When trigonal GaB<sub>2</sub>NAs<sub>2</sub> (P3m1) (at 6 GPa) is calculated with HSE06, the computed smallest direct gap is 1.019 eV. When rhombohedral B<sub>4</sub>N<sub>2</sub>PAs (R3m) is calculated with r2SCAN, the computed smallest direct gap is 0.862 eV.